Calculated properties

DFT (PBE) gives europium(II) carbonate (EuCO<sub>3</sub>) (R3m, #160) a net spin moment of 1.40 μ_B/atom. DFT (PBE) predicts that AlCuRbN<sub>2</sub> (P-4m2, #115) (+1% (001) biaxial strain, out-of-plane dimension fixed) has a net spin moment of 0.11 μ_B/atom. PBE+D3(BJ) gives TaHfVSe<sub>6</sub> (P3m1, #156) (-1.5% biaxial strain parallel to (0001)) a net spin moment of 0.11 μ_B/atom. optB88-vdW predicts that VReS4 (P-3m1) (+1.5% biaxial strain in the (0001) plane) has a net spin moment of 0.11 μ_B/atom. DFT (PBEsol) gives Co<sub>7</sub>Mo<sub>3</sub>W<sub>3</sub> (R3m, #160) a net spin moment of 0.14 μ_B/atom. DFT (PBEsol) gives WVO4 (Cmmm) (spins alternating (110) planes) a net spin moment of 0.00 μ_B/atom. DFT (r2SCAN) predicts that Co<sub>3</sub>K<sub>2</sub>Rb<sub>2</sub>O<sub>6</sub> (C2/m, #12) has a net spin moment of 0.39 μ_B/atom. DFT (r2SCAN) gives CoRuNb<sub>2</sub> (P4/mmm, #123) a net spin moment of 0.00 μ_B/atom. DFT (PBE) predicts that FeCo2NiB4 (Pm) has a net spin moment of 0.03 μ_B/atom. DFT (LDA) gives Pt<sub>2</sub>Co<sub>3</sub>Fe (P3m1, #156) a net spin moment of 1.32 μ_B/atom. hybrid DFT (HSE06) predicts that Hf2WVO8 (Cmmm) has a net spin moment of 0.25 μ_B/atom. PBE+U gives FeInSr<sub>2</sub>O<sub>5</sub> (Ima2, #46) a net spin moment of 0.00 μ_B/atom. DFT (PBEsol) predicts that Ti<sub>3</sub>SrO<sub>6</sub> (P4/mmm, #123) has a net spin moment of 0.18 μ_B/atom. DFT (PBEsol) gives CdNiO2 (R-3m) (on the lattice of MgNiO2) a net spin moment of 0.50 μ_B/atom. DFT (r2SCAN) predicts that VTiW<sub>2</sub>O<sub>8</sub> (Immm, #71) (remark: not the ground state) has a net spin moment of 0.24 μ_B/atom. RPBE gives CoCd<sub>3</sub>Se<sub>2</sub>S<sub>2</sub> (Amm2, #38) (FM spin arrangement) a net spin moment of 0.38 μ_B/atom. PW91 gives monoclinic MnLi<sub>2</sub>O<sub>3</sub> (remark: not the ground state) a net spin moment of 0.50 μ_B/atom. DFT (PBE) gives Cr3Si (Fm-3m) (+1% biaxial strain in the (110) plane) (remark: doubtful) a net spin moment of 0.48 μ_B/atom. BLYP gives SnBi<sub>2</sub>FeO<sub>6</sub> (Cm, #8) (remark: not the ground state) a net spin moment of 0.40 μ_B/atom. DFT (PBE) predicts that SnMnIn<sub>2</sub>Te<sub>4</sub> (I-42m, #121) (+0.8% biaxial strain parallel to (001)) has a net spin moment of 0.00 μ_B/atom. DFT (r2SCAN) gives Sr3RuMn2O9 (P63/mmc) a net spin moment of 0.00 μ_B/atom. DFT (LDA) predicts that V<sub>4</sub>Sn<sub>2</sub>C<sub>3</sub>Ge<sub>3</sub> (P3m1, #156) has a net spin moment of 0.18 μ_B/atom. LAK predicts that Al<sub>2</sub>Co<sub>2</sub>Ti (I4/mmm, #139) has a net spin moment of 0.69 μ_B/atom. DFT (LDA) gives NiCo<sub>2</sub>Fe<sub>3</sub> (P4/mmm, #123) a net spin moment of 2.03 μ_B/atom.